Simulation summary

CF adsorbed on the bare (111) facet of Cu, coverage 1.14 per nm², intact
functional: rev-vdW-DF2
shortest C_ads–Cu_surf bond distance: 1.92 Å